Ag2Ba4N (space group P2_1/m, #11), (0 1 0) surface, film 11.5 angstroms in thickness
functional: PBEsol
remark: doubtful: the cells may differ in a second way, such as a distortion that only some of them made, so their differences needn't come from the stated change
surface energy γ: 0.35 J m⁻²

AlSiY (space group I4_1md, #109)
functional: LDA
density of states within about 0.2 eV of the Fermi energy: 0.120 states/eV per atom

AgAu9Cu8 (space group Cm, #8), two widely spaced dopants
functional: r²SCAN
d_min(Ag–Ag): 4.652 angstrom

SSe2Sr3 (space group P-3m1, #164)
functional: LDA
electron band mass: 0.38 m_e

WPt12Al3 (space group P4/mmm), Hg substituting for Al (site 1 of 2), 1 in 6
functional: r²SCAN
unit cell dimension a: 3.932 angstrom
c-axis length: 15.70 angstrom
⟨dNN⟩ (dopant site, 12-fold coordination): 2.826 angstrom
volume change per atom: 1.543 %

Cd2HgS2Te (space group Imm2, #44), (0 1 0) surface, film 12.9 angstroms in thickness
functional: HISS
theoretical band gap: 1.64 eV

CCaFO3Rb (space group P-6m2, #187), (11-20) surface, film 7.7 angstroms in thickness
functional: r²SCAN
ionization potential: 5.76 eV

AgNRhSr2 (space group P4/mmm, #123)
functional: PBEsol
compression modulus: 71 GPa

MgSc5N6 (space group C2/m)
functional: r2SCAN+rVV10
atomic volume: 11.2 Å^3/atom

AuMg2Pt5 (space group Pbam, #55), neutral Vac_{Pt} (site 2 of 3), cell size N_atoms = 32
functional: LDA
density of states within about 0.4 eV of the Fermi energy: 0.739 states/eV per atom

Nb5IrRh4 (space group P4/mmm), (110) surface, 8.0 Å film
functional: SevenNet-0 (machine-learned potential)
surface energy γ: 1.81 J m⁻²

AgCaS3Y (space group C2/m, #12), Te_{S} (next to 4 Ag and 2 Y), substitution level 1/18
functional: r²SCAN
substitutional energy: 1.21 eV

AuPtRhTi (space group I-4m2, #119)
functional: PBEsol
elastic Debye temperature θD: 329.6 K

In3IrRhTi3 (space group P3, #143), Ru_{Rh}, substitution level 1/6
functional: PBEsol
substitutional energy: 0.50 eV

Y3Ir2RhZn3 (space group P-62m), Pd substituting for Ir, 25% Pd
functional: r²SCAN
unit cell dimension a: 7.121 angstrom
c-axis length: 3.892 angstrom
⟨dNN⟩ (dopant site, 9-fold coordination): 2.882 angstrom
volume change per atom: 0.723 %

Pb4S2SeSn2Te3 (space group Cm, #8)
functional: SevenNet-l3i5 (machine-learned potential)
formation energy referenced to the P3m1 phases of Pb2SnSTe2 and Pb2SnSSe2: 3.473 meV atom⁻¹